{"compound": "(110)-oriented Bi3Sm surface", "space_group": "Pm-3m, #221", "method": "r2SCAN+rVV10", "E_surf [J m-2]": 0.60}
{"compound": "TiNbO4", "space_group": "I41md", "system": "(100) surface", "method": "r2SCAN", "E_surf [J m-2]": 0.65}
{"compound": "(10-1)-oriented Nb2TaNaO5F6 surface", "space_group": "C2/c, #15", "method": "r2SCAN", "E_surf [J m-2]": 0.45}
{"compound": "InGa7O12", "space_group": "P-1", "system": "(110) surface", "method": "r2SCAN", "E_surf [J m-2]": 0.61}
{"compound": "(0001)-oriented SnTe2 surface", "space_group": "P-3m1, #164", "method": "r2SCAN+rVV10", "E_surf [J m-2]": 0.16}
{"compound": "(110)-oriented B20 SnRh surface", "method": "r2SCAN", "E_surf [J m-2]": 1.13}
{"compound": "(001)-oriented AlGa5Os2 surface", "space_group": "Cmm2, #35", "method": "r2SCAN", "remark": "may be polar", "E_surf [J m-2]": 1.63}
{"compound": "(10-11)-oriented Be3Ti2Ge surface", "space_group": "P63/mmc, #194", "method": "r2SCAN", "E_surf [J m-2]": 2.15}
{"compound": "(101)-oriented Nb5GeSb2 surface", "space_group": "I4/mcm, #140", "method": "r2SCAN+rVV10", "E_surf [J m-2]": 1.75}
{"compound": "(0001)-oriented ScSb3Te6 surface", "space_group": "R-3m, #166", "method": "r2SCAN+D4", "E_surf [J m-2]": 0.12}
{"compound": "MoRe2Os", "space_group": "Pmm2", "system": "(010) surface", "method": "r2SCAN", "E_surf [J m-2]": 2.62}
{"compound": "(001)-oriented TiKAs surface", "space_group": "P4/nmm, #129", "method": "r2SCAN", "E_surf [J m-2]": 0.13}
{"compound": "(010)-oriented CrZn3N4 surface", "space_group": "Pmn21, #31", "system": "nonmagnetic calculation", "method": "r2SCAN", "E_surf [J m-2]": 1.04}
{"compound": "(110)-oriented pyrite-type MnSe2 surface", "method": "r2SCAN", "remark": "perhaps lowered by a distortion", "E_surf [J m-2]": 0.55}
{"compound": "(130)-oriented FePrN2 surface", "space_group": "Cmcm, #63", "method": "r2SCAN", "E_surf [J m-2]": 1.22}
{"compound": "(100)-oriented Sn2SiS4 surface", "space_group": "P21, #4", "method": "r2SCAN+rVV10", "E_surf [J m-2]": 0.31}